DFT results

Within r2SCAN+D3(BJ), CS2 (No. 64) (at 4 GPa) (remark: doubtful) is found to have a c lattice constant of 8.485 Å. Mg2CdZn2Se5 (No. 119) (+2.4% uniaxial strain along [100]) was studied in HSE06, where its c lattice constant equals 29.08 Å, its mass per unit volume equals 4.437 g/cc, its average nearest-neighbor distance equals 2.538 Å, its shortest Mg–neighbor distance in the first coordination shell equals 2.560 Å, its longest Mg bond length in the first coordination shell equals 2.578 Å and its average transverse strain equals -0.770 %. Within r²SCAN, Ga3Al2As5 (I-4m2) (-1.5% uniaxial strain along [100]) is found to have a c lattice constant of 28.49 Å, a mass per unit volume of 4.683 g/cc, an average nearest-neighbor distance of 2.444 Å, a shortest Al–neighbor distance in the first coordination shell of 2.442 Å, a longest Al bond length in the first coordination shell of 2.456 Å and an average transverse strain of 0.343 %. Rb4HfSe4 (I-42m) (+1.5% biaxial strain in the (001) plane) was studied in HSE06 (remark: doubtful: two programs disagree under PBEsol), where its c lattice constant equals 13.83 Å. wurtzite MnTe (P63mc) (+2% biaxial strain in the (10-10) plane) was studied in PBEsol (remark: not the ground state), where its c lattice constant equals 7.360 Å, its mass per unit volume equals 4.873 g/cc, its average nearest-neighbor distance equals 2.716 Å, its shortest Te–neighbor distance in the first coordination shell equals 2.716 Å, its longest Te bond length in the first coordination shell equals 2.734 Å and its perpendicular strain ε⊥ along the (10-10) normal equals -2.358 %. Experimentally, unstrained MnTe (hexagonal, P63/mmc) has a density of 6 g/cm³ (298 K). Experimentally, unstrained MnTe (wurtzite, P63mc) has a = 4.48, c = 7.32 Å (298 K). VMn2Ge (No. 123) (+2.4% biaxial strain in the (100) plane) was studied in PBEsol, where its c lattice constant equals 3.016 Å, its mass per unit volume equals 8.150 g/cc, its average nearest-neighbor distance equals 2.459 Å, its shortest Ge–neighbor distance in the first coordination shell equals 2.459 Å, its longest Ge bond length in the first coordination shell equals 2.529 Å and its perpendicular strain ε⊥ along the (100) normal equals -2.029 %. InAlO3 (R3c) (-1% biaxial strain in the (10-10) plane) was studied in r²SCAN, where its c lattice constant equals 13.20 Å, its mass per unit volume equals 6.279 g/cc, its average nearest-neighbor distance equals 1.920 Å, its shortest In–neighbor distance in the first coordination shell equals 2.090 Å, its longest In bond length in the first coordination shell equals 2.292 Å and its perpendicular strain ε⊥ along the (10-10) normal equals 0.675 %. BiTeF (No. 156) was studied in r2SCAN+D3(BJ) (remark: doubtful: two programs disagree under rev-vdW-DF2), where its c lattice constant equals 4.848 Å.